Calculated properties

* Pb<sub>4</sub>GeTe<sub>5</sub> (I4), (1 0 0) facet, 15.0 Å thick film: HSE06 mean NN distance 2.991 Å, separation of the film's two opposite outermost atomic planes 14.34 Å, smallest interatomic separation 2.664 Å
* Ti<sub>4</sub>HfC<sub>5</sub> (I4/mmm), (1 1 0) facet, 8.7 Å thick film: r2SCAN E<sub>surf</sub> 1.7 J/m2